Computed values

methylated amorphous SiO2 (a model of SiOCH), with 2.8 Si-CH3 and 1.4 OH per nm², carrying the product of O-H* + Ru(PhEt)(Et-chd) → O-Ru(PhEt)(Et-chd·H)*, reaction Ru(PhEt)(Et-chd·H)* + H2 → RuH(PhEt)(Et-chd·H)* + H* (with that H on an atom that held the fragment), surface cell area 1.45 nm², p = 10 Pa; transition-state theory on optB88-vdW//r2SCAN+rVV10 (remark: not checked against measurements; a lower path may exist; one patch of a glass that a learned potential made; the slab may have a lower form); log10 of the rate constant from the adsorbed state in s⁻¹ at 250 °C: -1.5
amorphous Si3N4 surface with 4.3 NH2 nm⁻² and 4.3 NH nm⁻², reaction Mo(CO)6 → Mo(CO)5* + CO at a full inhibitor layer of butyltrihydroxysilane (bound by Si(nBu)(OH)3 + NH2* → SiC4H11O3* + NH3; 3.4 per nm²), less one molecule per cell,, surface cell area 1.16 nm², p = 10 Pa; transition-state theory on optB88-vdW//r2SCAN+rVV10 (remark: not checked against measurements; from a constrained structure, not a true saddle; its edge-sharing tetrahedra may be unusually reactive; one patch of a glass that a learned potential made; the reference layer relaxed to a lower form; the slab has a lower form; with estimated vibrations); log10 of the rate constant from the adsorbed state in s⁻¹ at 250 °C: -3.4
bare (110) face of tungsten, reaction [CH3O3S]* + HfCl4 → Cl* + [CH3O3S]HfCl3* at a full inhibitor layer of methanesulfonic acid (bound by MeSO3H → CH3SO3* + ½ H2; 6.1 per nm²), less one molecule per cell,, surface cell area 1.48 nm², p = 10 Pa; transition-state theory on rev-vdW-DF2//r2SCAN+rVV10 (remark: not checked against measurements; an unconfirmed saddle; with estimated vibrations); log10 of the rate constant from the adsorbed state in s⁻¹ at 250 °C: 5.0
amorphous HfO2 with 6.7 OH per nm², reaction O-[C5H13O2Si]* + Hf(OtBu)4 → O-Hf(OtBu)3* + [C5H13O2Si]OtBu* (Hf(OtBu)4 = tetrakis(tert-butoxo)hafnium) at a full inhibitor layer of trimethoxy(propyl)silane (bound by Si(nPr)(OMe)3 + H* → SiC5H13O2* + CH4O; 2.5 per nm²), less one molecule per cell,, 1.19 nm² cell, gas at 10 Pa; transition-state theory on ωB97M-V//r2SCAN+rVV10 (remark: not checked against measurements; an unconfirmed saddle; crowded by its periodic images; one patch of a glass that a learned potential made; with estimated vibrations); log10 of the rate constant from the adsorbed state in s⁻¹ at 250 °C: -4.2
non-crystalline Al2O3 with 7.2 surface OH groups per square nanometer, reaction MoF6 → MoF5* + F* at a full inhibitor layer of butylphosphonic acid (bound by BuPO3H2 + OH* → PC4H10O3* + H2O; 5.4 per nm²), less one molecule per cell,, surface cell area 1.11 nm², p = 10 Pa; transition-state theory on rev-vdW-DF2//r2SCAN+rVV10 (remark: not checked against measurements; a higher saddle may lie on the way; an unconfirmed saddle; one patch of a glass that a learned potential made; the reference layer relaxed to a lower form; the slab has a lower form; with estimated vibrations); log10 of the rate constant from the adsorbed state in s⁻¹ at 400 °C: 1.0
bare Cu(111), reaction Ru(dmbd)(CO)3 → Ru(dmbd)(CO)2* + CO* (Ru(dmbd)(CO)3 = tricarbonyl(2,3-dimethylbutadiene)ruthenium) at a full inhibitor layer of ethanol (bound by EtOH → C2H5O* + ½ H2; 4.7 per nm²), less one molecule per cell,, 1.48 nm² cell, gas at 10 Pa; transition-state theory on optB88-vdW//r2SCAN+rVV10 (remark: not checked against measurements; an unconfirmed saddle; the inhibitors move aside, over an unknown barrier; the top may be a constrained point on the way into the layer; with estimated vibrations); log10 of the rate constant from the adsorbed state in s⁻¹ at 250 °C: 0.7
Ru(0001), with a quarter layer of O in hcp hollows (2×2), reaction Hf(NMe2)4 → Hf(NMe2)3* + NMe2* (Hf(NMe2)4 = tetrakis(dimethylamido)hafnium), 1.01 nm² cell, gas at 10 Pa; transition-state theory on optB88-vdW//r2SCAN+rVV10 (remark: r2SCAN+rVV10 missed its lab check on sticking probabilities; crowded by its periodic images; the saddle may be that of another motion); log10 of the rate constant from the adsorbed state in s⁻¹ at 250 °C: 9.8
TiN(100) (clean surface), reaction [C2H3O2]* + Ru(PhEt)(Et-chd) → [C2H3O2]Ru(PhEt)* + Et-chd (Ru(PhEt)(Et-chd) = (1-ethyl-1,4-cyclohexadiene)(ethylbenzene)ruthenium) at a full inhibitor layer of acetic acid (bound by AcOH → C2H3O2* + ½ H2; 5.6 per nm²), surface cell area 1.78 nm², p = 10 Pa; transition-state theory on rev-vdW-DF2//r2SCAN+rVV10 (remark: not checked against measurements; from a constrained structure, not a true saddle; its electronic state is in doubt; with estimated vibrations); log10 of the rate constant from the adsorbed state in s⁻¹ at 250 °C: -36.9
amorphous MoO3 with 4.1 OH/nm² (model of the native oxide on Mo), reaction O-H* + MoOF4 → O-MoF4(OH)*, surface cell area 1.46 nm², p = 10 Pa; transition-state theory on optB88-vdW//r2SCAN+rVV10 (remark: r2SCAN+rVV10 missed its lab check on sticking probabilities; an upper limit; from a constrained structure, not a true saddle; one patch of a glass that a learned potential made; with estimated vibrations); log10 of the rate constant from the adsorbed state in s⁻¹ at 250 °C: 4.3
Si0.5Ge0.5(100)-(2×1) with the dangling bond of each dimer atom saturated by one H, reaction Ge-H* + HfCl4 → Ge-HfCl3* + HCl, surface cell area 1.22 nm², p = 10 Pa; transition-state theory on HSE06-D3(BJ)//r2SCAN+rVV10 (remark: r2SCAN+rVV10 missed its lab check on sticking probabilities; one random arrangement of the alloy; with estimated vibrations); log10 of the rate constant from the adsorbed state in s⁻¹ at 250 °C: -0.3
hydroxylated monoclinic ZrO2(-111), with 4.5 bridging OH per nm², reaction MoCl5 → MoCl4* + Cl* at a full inhibitor layer of butanethiol (bound by BuSH + OH* → C4H9S* + H2O; 3.0 per nm²), less one molecule per cell,, 1.33 nm² cell, gas at 10 Pa; transition-state theory on HSE06-D3(BJ)//r2SCAN+rVV10 (remark: not checked against measurements; from a constrained structure, not a true saddle; the true top may be higher; with estimated vibrations); log10 of the rate constant from the adsorbed state in s⁻¹ at 400 °C: 5.1
bare (110) face of molybdenum, reaction AcOH → C2H3O2* + H* (by C-H scission; AcOH = acetic acid), surface cell area 1.12 nm², p = 10 Pa; transition-state theory on optB88-vdW//r2SCAN+rVV10 (remark: r2SCAN+rVV10 missed its lab check on sticking probabilities; the adsorbed molecule has a nearly broken bond; with estimated vibrations); log10 of the rate constant from the adsorbed state in s⁻¹ at 250 °C: 6.5